Calculated properties

Within SevenNet-0 (machine-learned potential), a neutral Ar interstitial in Sc3ZnO [Pm-3m] (40-atom cell, from the pure elements) is found to have a ΔE<sub>f</sub> of 1.46 eV.

A neutral Mo vacancy (site 4 of 4) in Mo2STe3 [P3m1] (36-atom cell, from the pure elements) was studied in r²SCAN+rVV10, where its ΔE<sub>f</sub> equals 3.50 eV.